First-principles data

Crystal; Space group; Theory; Remark; Volume [Å³ per atom]
Ni3Co; R-3m; DFT-PBEsol; -; 10.4
ordered Hf0.75Ti0.25ZrO; P3m1; DFT-PBEsol; -; 15.0
RhIr2Fe; I4/mmm; PET-OMat-S (machine-learned potential); -; 13.5
ordered Li2MgSnSe0.5S3.5; P1; SevenNet-0 (machine-learned potential); -; 23.3
SrZnGa3; Fmm2; r2SCAN+SOC; -; 20.5
Sn3Zr2S7Se3; Cm; DFT (LDA); -; 22.4
TiV2N; P4/nmm; DFT-PBEsol; -; 11.4
Sn2S3Te; C2/m; r2SCAN+D3(BJ); -; 25.6
NiMn3Ca2As4; P-4m2; DFT (r2SCAN); -; 19.4
NiAuZn3; P21/m; DFT-PBEsol; -; 13.5
BiInRbCsI6; F-43m; DFT-PBEsol; -; 47.3
CsKS2; Imm2; MACE-MPA-0 (machine-learned potential); doubtful: it relaxed to a cell whose proportions differ from the given one's by over 8%; 39.4
Ti3Se; Pm-3n; PET-OMat-S (machine-learned potential); -; 15.8
MoLiNa2O3F3; R3; DFT-PBEsol; -; 12.4
Cu3Ag6Pd3Sn4; Cm; DFT (r2SCAN); -; 16.9
Ni2TaTiSi4; Pmm2; MACE-MPA-0 (machine-learned potential); -; 13.5
AlPtTa; F-43m; DFT-PBEsol; -; 18.1
Zn6TeSe5; C2; SevenNet-l3i5 (machine-learned potential); -; 22.4
Al5Pt2Ni2Si3; Fmm2; DFT (r2SCAN); -; 15.2
ZnCaBaN2; I4mm; DFT (r2SCAN); -; 19.8
TiWC2; P31m; r2SCAN+SOC; -; 11.2
RuMo3Nb4; Pmmm; DFT (r2SCAN); -; 16.5
Sn8Cu2AuPd3; Pm; PET-MAD-S 1.6 (machine-learned potential); -; 21.3
IrRuLaP2; I-4m2; HISS; -; 17.6